{"compound": "amorphous gallium zinc oxide with an atomic Ga:Zn ratio of 2:1", "system": "Ga atom (with a share of the trapped electrons; neighbours O at 1.89 and 1.90 Å; H at 1.58 Å; nearest metal Ga at 2.40 Å; 1.3 Å from the defect) at an O vacancy holding one H (charge -1; as H on metal; the missing O was bonded to 2 Ga and 1 Zn; nearest metals Ga at 1.3 Å, Ga at 2.0 Å, Zn at 2.1 Å, Ga at 3.1 Å and Ga at 3.3 Å)", "method": "r2SCAN", "remark": "not checked against measurements; a learned potential made the glass; metals trap two of the electrons, and in HSE06 such forms are almost never as stable as charge +1; without the cell's charged background, about 0.2 eV higher per unit of positive charge; with the core hole its sign may differ", "ΔEB(Ga 1s, initial state) with respect to the pristine-film Ga average [eV]": 0.25, "Ga 1s binding energy shift in the initial-state approximation, relative to the same atom without the defect [eV]": 0.05}
{"compound": "a-InGaZnO4 (low density, 5.53 g/cc)", "system": "Ga atom (bonded to 4 O; 2.50 Å from the defect) at an O vacancy (charge 0; the missing O was bonded to 1 In and 2 Ga; nearest metals Ga at 1.5 Å, In at 1.7 Å, Ga at 2.5 Å, Zn at 3.3 Å and In at 3.4 Å)", "method": "r2SCAN", "remark": "not checked against measurements; a learned potential made the glass; with the core hole its sign may differ", "ΔEB(Ga 1s, initial state) with respect to the pristine-film Ga average [eV]": 0.12, "Ga 1s binding energy shift in the initial-state approximation, relative to the same atom without the defect [eV]": 0.49}
{"compound": "In-Ga-Zn oxide (amorphous, 2:3:1 metal atomic ratio)", "system": "Ga atom (bonded to 4 O; 2.65 Å from the defect) at interstitial H (charge -1; as a hydroxyl; nearest metals Ga at 2.5 Å, Ga at 2.7 Å, In at 2.8 Å, In at 3.0 Å and Ga at 3.2 Å)", "method": "r2SCAN", "remark": "not checked against measurements; a learned potential made the glass; it may ionize in a larger cell; metals trap two of the electrons, and in HSE06 such forms are almost never as stable as charge +1; without the cell's charged background, about 0.2 eV higher per unit of positive charge; with the core hole its sign may differ", "ΔEB(Ga 1s, initial state) with respect to the pristine-film Ga average [eV]": -0.40, "Ga 1s binding energy shift in the initial-state approximation, relative to the same atom without the defect [eV]": 0.15}
{"compound": "In-Ga-Zn oxide (amorphous, 1:3:2 metal atomic ratio)", "system": "Ga atom (bonded to 4 O; 2.47 Å from the defect) at an O vacancy holding two H (charge +2; as one H on metal and a hydroxyl; the missing O was bonded to 2 In, 1 Ga and 1 Zn; nearest metals Ga at 1.7 Å, In at 2.2 Å, Zn at 2.6 Å, In at 2.7 Å and Ga at 3.7 Å)", "method": "r2SCAN", "remark": "not checked against measurements; a learned potential made the glass; without the cell's charged background, about 0.2 eV higher per unit of positive charge; with the core hole its sign may differ", "ΔEB(Ga 1s, initial state) with respect to the pristine-film Ga average [eV]": 0.70, "Ga 1s binding energy shift in the initial-state approximation, relative to the same atom without the defect [eV]": 0.79}
{"compound": "In-Ga-Zn oxide (amorphous, 1:4:1 metal atomic ratio)", "system": "Ga atom (neighbours O at 1.82, 1.86, 1.86 and 1.92 Å; nearest metal Ga at 3.06 Å; 2.2 Å from the defect) at an O vacancy (charge +2; the missing O was bonded to 3 Ga; nearest metals Ga at 2.0 Å, Ga at 2.1 Å, Ga at 2.2 Å, Ga at 2.9 Å and Ga at 3.5 Å)", "method": "r2SCAN", "remark": "not checked against measurements; a learned potential made the glass; includes a lasting rearrangement of the glass; without the cell's charged background, about 0.2 eV higher per unit of positive charge; with the core hole its sign may differ", "ΔEB(Ga 1s, initial state) with respect to the pristine-film Ga average [eV]": 0.52, "Ga 1s binding energy shift in the initial-state approximation, relative to the same atom without the defect [eV]": 0.85}
{"compound": "amorphous In-Ga-Zn oxide (In:Ga:Zn = 2:1:3)", "system": "Ga atom (bonded to 4 O; 3.57 Å from the defect) at interstitial H (charge -1; as a hydroxyl; nearest metals Zn at 2.4 Å, Zn at 2.5 Å, In at 2.6 Å, In at 2.6 Å and In at 2.7 Å)", "method": "r2SCAN", "remark": "not checked against measurements; a learned potential made the glass; metals trap two of the electrons, and in HSE06 such forms are almost never as stable as charge +1; includes a lasting rearrangement of the glass; without the cell's charged background, about 0.2 eV higher per unit of positive charge; with the core hole its sign may differ", "ΔEB(Ga 1s, initial state) with respect to the pristine-film Ga average [eV]": 0.26, "Ga 1s binding energy shift in the initial-state approximation, relative to the same atom without the defect [eV]": 0.18}
{"compound": "In-Ga-Zn oxide (amorphous, 2:1:1 metal atomic ratio)", "system": "Ga atom (bonded to 5 O; 3.74 Å from the defect) at an O vacancy holding one H (charge -1; as H on metal; the missing O was bonded to 2 Ga and 1 Zn; nearest metals Ga at 1.7 Å, Ga at 1.9 Å, Zn at 2.4 Å, Ga at 2.6 Å and Ga at 3.7 Å)", "method": "r2SCAN", "remark": "not checked against measurements; a learned potential made the glass; the structure isn't a minimum in HSE06; metals trap two of the electrons, and in HSE06 such forms are almost never as stable as charge +1; without the cell's charged background, about 0.2 eV higher per unit of positive charge; with the core hole its sign may differ", "ΔEB(Ga 1s, initial state) with respect to the pristine-film Ga average [eV]": 0.17, "Ga 1s binding energy shift in the initial-state approximation, relative to the same atom without the defect [eV]": 0.04}
{"compound": "amorphous Ga2O3", "system": "Ga atom (bonded to 5 O; 3.96 Å from the defect) at an O vacancy (charge +2; the missing O was bonded to 3 Ga; nearest metals Ga at 2.3 Å, Ga at 2.4 Å, Ga at 2.7 Å, Ga at 3.0 Å and Ga at 3.3 Å)", "method": "r2SCAN", "remark": "not checked against measurements; a learned potential made the glass; without the cell's charged background, about 0.2 eV higher per unit of positive charge; with the core hole its sign may differ", "ΔEB(Ga 1s, initial state) with respect to the pristine-film Ga average [eV]": 0.77, "Ga 1s binding energy shift in the initial-state approximation, relative to the same atom without the defect [eV]": -0.15}
{"compound": "In-Ga-Zn oxide (amorphous, 1:1:2 metal atomic ratio)", "system": "Ga atom (bonded to 4 O; 3.27 Å from the defect) at interstitial H (charge -1; as H on metal; nearest metals Zn at 1.7 Å, In at 1.9 Å, Zn at 3.2 Å, Ga at 3.3 Å and Ga at 3.3 Å)", "method": "r2SCAN", "remark": "not checked against measurements; a learned potential made the glass; usually not the lowest form at this charge; without the cell's charged background, about 0.2 eV higher per unit of positive charge; with the core hole its sign may differ", "ΔEB(Ga 1s, initial state) with respect to the pristine-film Ga average [eV]": 0.09, "Ga 1s binding energy shift in the initial-state approximation, relative to the same atom without the defect [eV]": -0.19}
{"compound": "amorphous gallium zinc oxide with an atomic Ga:Zn ratio of 5:1", "system": "Ga atom (bonded to 5 O; to 4 O without the defect; 2.88 Å from the defect) at interstitial H (charge -1; as a hydroxyl; nearest metals Ga at 2.3 Å, Ga at 2.4 Å, Ga at 2.4 Å, Ga at 2.9 Å and Ga at 3.0 Å)", "method": "r2SCAN", "remark": "not checked against measurements; a learned potential made the glass; metals trap two of the electrons, and in HSE06 such forms are almost never as stable as charge +1; without the cell's charged background, about 0.2 eV higher per unit of positive charge; with the core hole its sign may differ", "ΔEB(Ga 1s, initial state) with respect to the pristine-film Ga average [eV]": -0.01, "Ga 1s binding energy shift in the initial-state approximation, relative to the same atom without the defect [eV]": -0.14}
{"compound": "amorphous In-Ga-Zn oxide (In:Ga:Zn = 1:2:1)", "system": "Ga atom (bonded to 4 O; to 5 O without the defect; 2.19 Å from the defect) at an O vacancy holding two H (charge +2; as one H on metal and a hydroxyl; the missing O was bonded to 1 In, 2 Ga and 1 Zn; nearest metals Ga at 1.7 Å, Ga at 2.2 Å, In at 2.4 Å, Zn at 2.5 Å and Zn at 3.6 Å)", "method": "r2SCAN", "remark": "not checked against measurements; a learned potential made the glass; without the cell's charged background, about 0.2 eV higher per unit of positive charge; with the core hole its sign may differ", "ΔEB(Ga 1s, initial state) with respect to the pristine-film Ga average [eV]": 0.10, "Ga 1s binding energy shift in the initial-state approximation, relative to the same atom without the defect [eV]": 0.19}
{"compound": "amorphous In-Ga-Zn oxide (In:Ga:Zn = 1:1:4)", "system": "Ga atom (bonded to 4 O; 3.48 Å from the defect) at interstitial H (charge -1; as a hydroxyl; nearest metals In at 2.4 Å, Zn at 2.5 Å, In at 2.6 Å, Zn at 2.6 Å and Ga at 3.5 Å)", "method": "r2SCAN", "remark": "not checked against measurements; a learned potential made the glass; it may ionize in a larger cell; metals trap two of the electrons, and in HSE06 such forms are almost never as stable as charge +1; without the cell's charged background, about 0.2 eV higher per unit of positive charge; with the core hole its sign may differ", "ΔEB(Ga 1s, initial state) with respect to the pristine-film Ga average [eV]": -0.22, "Ga 1s binding energy shift in the initial-state approximation, relative to the same atom without the defect [eV]": -0.01}